At the harmonic transition-state theory on optB88-vdW//rev-vdW-DF2 level, the reaction CH3CH2OH* + F* → CH3CH2O* + HF* on Mo(110) (remark: the same calculation in rev-vdW-DF2 missed its lab check on barriers) shows a log10 of the reverse rate constant in s⁻¹ at 300 °C, per site at unit coverages of 9.3.